Computed values

ordered Hf0.5Zr0.5O2 in Pc, #7, H_i–Mg_Hf center, net spin moment: 1 μB for charge +2, 0 μB for charge +1, metastable defect configuration for charge +1
functional: HISS
remark: such values missed their lab check
vertical transition energy for radiative electron capture, initial charge state +2: 3.88 eV

Se-site-doped ZnSe (F-43m) with 6.9×10²⁰ As atoms per cm³ (3.12% of that sublattice), periodic charge-neutral doping, pristine r2SCAN lattice constants, SOC not included
functional: TASK on r²SCAN geometries
remark: not checked against measurements
number of delocalised holes introduced per dopant: 1

one Se atom on free-standing graphene with a 21.8° tilt boundary of pentagons and heptagons
functional: RPBE-D3(0) on r²SCAN+rVV10 geometries
remark: r2SCAN+rVV10 missed the one such barrier measured; bonds of the sheet break open; the atom probably desorbs more easily than it passes; partly strain, at r2SCAN+rVV10's lattice constant
activation energy for crossing the sheet from the site where it lands: 6.32 eV

hydroxylated (101) face of α-cristobalite SiO2 with 4.9 OH nm⁻² present as single silanols, band of the O-H stretch of OH bonded to Hf (the highest in wavenumber of 3 such; one mode per cell) at the reacting site before the step Hf-O-H* + SiH(NMe2)3 → Hf-O-SiH(NMe2)2* + HNMe2 (earlier: HfCl4 binds at O-H and loses Cl as HCl, then H2O replaces the grafted group's Cl with OH, releasing HCl (three times)), A_cell = 1.6 nm²
functional: GGA-PBEsol
remark: such values missed their lab check in r2SCAN+rVV10
ω_harm: 3828 cm^-1

the reaction Ni(iPr-amd)2* + H* → Ni(iPr-amd)* + HiPr-amd* on Ni/Si-terminated NiSi(010) (axes b < a < c), HiPr-amd: N,N'-diisopropylacetamidine, iPr-amd: N,N'-diisopropylacetamidinate
functional: r²SCAN+rVV10//rev-vdW-DF2
remark: this method puts whole depositions too far uphill; the surface itself rearranges
reaction energy with each species adsorbed separately: -2.53 eV

Os in P63/mmc, Li on Os's site
functional: r²SCAN
Li Bader charge: 0.84 e
atomic magnetic moment of lithium: 0 μ_B
Ω_rel: -1.6 Å^3
shortest Li-Os interatomic distance: 2.69 Å

cyclo[C(CH3)CH2CH2CHCH] adsorbed on Rh(100)
functional: rev-vdW-DF2
nearest surface Rh distance from adsorbate C: 2.11 Å
r_max(C–C), adsorbate-internal bonds: 1.54 Å

N3Ta4 in I4/mmm, #139, point defect Ir_Ta, NaCl-type lattice with ordered vacancies, most favourable of the nonequivalent sites
functional: RPBE on r²SCAN geometries
remark: not checked against measurements
solution energy of Ir relative to bulk Ir and bulk Ta: 2.40 eV

the reaction CH2CNH* → CHCNH* + H* on Pt(111)
functional: harmonic transition-state theory on r²SCAN+rVV10//rev-vdW-DF2
remark: the same calculation in rev-vdW-DF2 missed its lab check on barriers
log10 of the forward rate constant in s⁻¹ at 200 °C: 5.8
log10 of the forward rate constant in s⁻¹ at 300 °C: 7.2
log10 of the forward rate constant in s⁻¹ at 400 °C: 8.2
log10 of the site-normalized backward rate constant in s⁻¹ at unit coverages, 300 °C: 5.8
base-10 logarithm of the reactive sticking coefficient at 300 °C: 0.0

zinc-blende BN, point defect K_i
functional: r²SCAN
remark: the guest may have taken a host atom's site; this charge state isn't settled
nearest-neighbour distance d_NN of K (neighbour: N), charge -2: 2.01 Å

AlH(CH3)2I on Al/Cu-terminated θ-CuAl2(101)
functional: RPBE//rev-vdW-DF2
remark: the same calculation in rev-vdW-DF2 missed its lab check; a bond is so stretched that an adsorbate may be little more than its pieces; some starts fell apart, so it may be short-lived
E_f (vs. Al(s), CH4(g), HI(g), H2(g)): -0.23 eV

H in place of one Al atom in the top plane of the Al(111) surface, H sits at the side of the vacancy, whose formation is included
functional: BEEF-vdW on rescaled rev-vdW-DF2 geometries
remark: the same calculation in rev-vdW-DF2 missed its lab check on pure metals
E_f(H_Al) with μ_H = ½ E(H2, g) and μ_Al from bulk Al: 0.54 eV
energy change on moving the impurity to this site from an equivalent site 4.7 Å below the surface: -0.66 eV

decomposition of MoCl5* to MoCl4* + Cl* over silicon-terminated Mo3Si(110) with preadsorbed hydrogen (14.8 atoms/nm²), lateral cell area: 1.35 nm²
functional: harmonic transition-state theory on RPBE//rev-vdW-DF2
remark: the layer rearranges into a higher form than its reference, and a lower one may exist; a lower path, on which other bonds change too, may exist; may be too fast, as any rise to the separated fragments isn't counted
log10 of the forward rate constant in s⁻¹ at 200 °C: 9.7
log10 of the forward rate constant in s⁻¹ at 300 °C: 10.2
log10 of the forward rate constant in s⁻¹ at 400 °C: 10.6

TiN(100) (clean surface), surface Ti atom (bonded to H and 5 N; 0.1 Å above the adsorbate-free surface's top heavy atom; one of 2 alike) beside the adsorbed product of the step B2H6 → H* + B2H5* (B2H6 dissociates at its B-H bond), θ = 0.86 nm⁻²
functional: r²SCAN+rVV10
remark: the product may have lower forms
internuclear distance of the titanium-hydrogen bond: 1.76 Å
smallest bond length d(Ti–N): 2.11 Å
maximum Ti–N bond length: 2.22 Å

Al3Nb in I4/mmm, #139, point defect Ga_Al, most stable of the symmetry-inequivalent sites
functional: r²SCAN
remark: not checked against measurements
solution energy of Ga relative to bulk Ga and bulk Al: 0.09 eV

a shorted capacitor of tetragonal (P4mm) KNbO3 (001) between Fe(001) electrodes, 17 cation planes thick, ending in NbO2, bcc Fe strained to fit the film, abrupt single-domain model, planes counted from the interface that the polarization points away from
functional: r²SCAN+rVV10
remark: not checked against measurements
avg. cation Bader charge, cation plane no. 13: 2.87 e
avg. cation Bader charge, cation plane no. 14: 0.83 e
avg. cation Bader charge, cation plane no. 15: 2.85 e
avg. cation Bader charge, cation plane no. 16: 0.83 e
avg. cation Bader charge, cation plane no. 17: 2.28 e

rearranged form of amorphous HfO2 with F, then modified (added HF: 6.7 per nm²), recoil ejection of HfF5 from the surface, outward-normal kick to the whole HfF5 group incl. shared ligands, 2 Hf-F and 3 F-Hf bonds to the surface, Hf 1.62 Å below the highest atom, 1.19 nm² cell, 0 K
functional: r²SCAN+rVV10 on r²SCAN geometries
remark: not checked against measurements; a learned potential made the glass
neutral HfF5 removal energy at frozen geometry: 13.19 eV

F on O's site in amorphous InGaZnO4 of low density (5.24 g/cm³), at an O site originally bonded to Ga at 1.86 Å, Ga at 1.90 Å, Zn at 2.03 Å, Zn at 2.27 Å, Fermi level at the conduction band minimum, against ½F2 and ½O2
functional: HISS
remark: a learned potential made the glass; not checked against measurements; one site in one model; includes a lasting rearrangement of the glass
defect formation energy, q = +1: 0.10 eV

anatase (O2Ti), point defect Va_Ti, net spin moment: 1 μB for charge -3, 0 μB for charge -4
functional: HSE06 + one-dimensional multiphonon theory
remark: one charge is never the lowest (negative U); such values missed their lab check badly, and real capture can be far faster
electron capture cross section by direct multiphonon emission at room temperature for the defect in charge state -3: 1.6e-20 cm²
electron capture cross section by direct multiphonon emission at 150 K for the defect in charge state -3: 2.6e-21 cm²
electron capture cross section by direct multiphonon emission at 450 K for the defect in charge state -3: 4.6e-20 cm²
C_n (300 K, direct multiphonon capture, defect charge q = -3 before capture): 2e-13 cm³/s
local Arrhenius activation energy of the electron-capture cross-section σ_n at about 300 K, trap charge -3 before capture: 0.07 eV

a-In-Zn-O (cation ratio In:Zn = 1:1), O atom (of a hydroxyl; neighbours Zn at 2.00 Å (which has 4 O), In at 2.20 Å (5 O), In at 2.22 Å (5 O); H at 1.009 Å; 1.01 Å from the defect) at an O vacancy holding two H (charge +2; as one H on metal and a hydroxyl; the missing O was bonded to 2 In and 2 Zn; nearest metals Zn at 1.9 Å, In at 2.1 Å, Zn at 2.6 Å, In at 3.0 Å and In at 3.6 Å)
functional: r²SCAN
remark: such values missed their lab check; a learned potential made the glass
¹⁷O quadrupolar coupling constant C_Q: -3.70 MHz
EFG asymmetry parameter η: 0.40

a-In–Ga–Zn–O with cation ratio In:Ga:Zn = 1:4:1, Ga atom (bonded to 4 O; 3.93 Å from the defect) at interstitial H (charge +1; as a hydroxyl; nearest metals Ga at 2.4 Å, Ga at 2.4 Å, Zn at 2.4 Å, Ga at 2.8 Å and Zn at 3.1 Å)
functional: r²SCAN
remark: not checked against measurements; a learned potential made the glass; without the cell's charged background, about 0.2 eV higher per unit of positive charge; with the core hole its sign may differ
initial-state Ga 1s core-level binding energy shift relative to the Ga average in the defect-free film: -0.02 eV
initial-state Ga 1s core-level binding energy shift relative to the same atom in the defect-free structure: 0.10 eV

nucleophilic cleavage by F⁻ of the Si–N bond in the SiF3-NHSiH3 cluster model of Si3N4 in aqueous media, explicit solvation by 2 further H2O, 1 mol dm⁻³ etchant, by an associative mechanism
functional: DLPNO-CCSD(T)/CBS//B3LYP-D4 plus ωB97M-V/SMD solvation
remark: this method missed its lab check; in ωB97M-V/SMD it lies below a neighboring minimum, so is no barrier from that side
relative free energy of TS2 at 25 °C (Si-O bond formation, separated reactants taken as zero): -5.6 kJ mol⁻¹

rutile O2Sn, point defect Tc_Sn, charge +1, spin 1, about C2h symmetry, nucleus: Sn with 6 O at 2.06 to 2.10 Å, 3.73 Å from the atom with the most spin, mean of 2 alike
functional: HSE
remark: the isotropic part lacks core polarization
¹¹⁹Sn isotropic hyperfine parameter: -31.7 MHz
axial component b of the tin-119 hyperfine tensor (A∥ = A_iso + 2b): -1.79 MHz

bare (100)-oriented germanium surface with asymmetric dimers in a primitive (2×2) pattern, Ta atom (in C8H24N4Ta; bonded to 4 N, and to Ge of the surface) of reacted Ta(NMe2)5 (split into C8H24N4Ta (on Ge) and C2H6N (on Ge)), θ = 0.78 nm⁻²
functional: r²SCAN+rVV10
remark: other products may be lower
smallest bond length d(Ta–N): 1.97 Å
maximum Ta–N bond length: 2.03 Å
Ta(adsorbate)-Ge(surface) bond distance: 2.79 Å
height z (z = 0 at the top heavy atom of the adsorbate-free surface): 2.5 Å

hydroxylated α-Al2O3(0001), with 15.3 bridging OH per nm², reaction O-H* + O-Ta(NMe2)4* → (O)2Ta(NMe2)3* + HNMe2 (later ligand exchange; following O-H* + Ta(NMe2)5 → O-Ta(NMe2)4* + HNMe2; the grafted Ta is bonded to one O of the surface), 1.37 nm² cell
functional: r²SCAN+rVV10
d(Ta–O) of the new bond in the product: 2.31 Å

single Nb-for-Si substitution in the terminating Si plane of IrSi(011), crystal axes b, a, c in order of increasing length
functional: RPBE on rescaled rev-vdW-DF2 geometries
remark: the same calculation in rev-vdW-DF2 missed its lab check on pure metals; reference state: a whole plane shifted sideways, so it may depend on the slab's size
energy change on moving the impurity to this site from an equivalent site 4.5 Å below the surface: 0.22 eV

Si2W in I4/mmm, #139, point defect Va_Si
functional: RPBE
remark: the same calculation in r2SCAN missed its lab check on diffusion in compounds; may not be converged with the cell's size
effective energy of formation of the defect at 300 °C, stoichiometric crystal: 1.72 eV

a-In–Ga–Zn–O with cation ratio In:Ga:Zn = 5:1:3, O atom (bonded to 3 In; to 4 In without the defect; 3.26 Å from the defect) at interstitial H (charge +1; as a hydroxyl; nearest metals In at 2.5 Å, Ga at 2.5 Å, Zn at 2.9 Å, In at 2.9 Å and In at 3.1 Å)
functional: r²SCAN
remark: not checked against measurements; a learned potential made the glass; includes a lasting rearrangement of the glass; without the cell's charged background, about 0.2 eV higher per unit of positive charge; with the core hole its sign may differ
initial-state O 1s core-level binding energy shift relative to the O average in the defect-free film: -0.32 eV
initial-state O 1s core-level binding energy shift relative to the same atom in the defect-free structure: -0.63 eV

trigonal FOY, point defect As_O
functional: G0W0@r²SCAN + r²SCAN relaxation energies
remark: a charge may not be stable; the host's gap may be too narrow; not converged with the cell's size; not checked against measurements
charge-state transition level (+/0) referenced to the VBM: 3.71 eV
charge-state transition level (0/-) referenced to the VBM: 3.90 eV

gas-phase dissociative ionization e⁻ + SiCl3(StBu) → SiCl3⁺ + StBu + 2 e⁻
functional: CCSD(T)//ωB97X-D3(BJ)
remark: not checked against measurements
minimum energy thermochemically required for the reaction at 0 K: 11.61 eV

a 3-atom Mg cluster on Mo(110), lowest flat-lying form
functional: r²SCAN+rVV10
shortest intracluster Mg–Mg distance: 3.21 Å
closest contact with a surface Mo atom: 2.75 Å
total Bader charge of the cluster: 3.24 e
m_s of the cluster (Hirshfeld, net): 0.0 μ_B
E_adh, frozen free-cluster reference (positive = bound): 6.87 eV

product complex of the gas-phase ligand exchange Ru(CH3)Cp(CO)2 + AlCl3 → RuCpCl(CO)2 + Al(CH3)Cl2, spin singlet
functional: ωB97X-D3(BJ)
Ru-C internuclear distance for the bond broken in going from reactants to products: 4.50 Å
Mayer bond order of the reaction's scissile Ru–C bond: 0.00
Al-Cl internuclear distance for the bond broken in going from reactants to products: 2.31 Å
Mayer bond order of the reaction's scissile Al–Cl bond: 0.61
r(Ru–Cl) for the bond made in the reaction: 2.41 Å
MBO(Ru–Cl) for the bond formed during the reaction: 0.67